With SCAN+rVV10, we obtain for O (oxygen) (space group Cmcm, orthorhombic) (at 3 GPa) a volume of 10 Å^3/atom.
With r2SCAN, we obtain for YGa3N4 (space group R3m, rhombohedral) a volume of 13 Å^3/atom.
With HSE06, we obtain for Pd5Li (space group Cmmm) a volume of 14 Å^3/atom.
Calculations on YLuZnIn (space group I-4m2) with r2SCAN yield a volume of 24 Å^3/atom.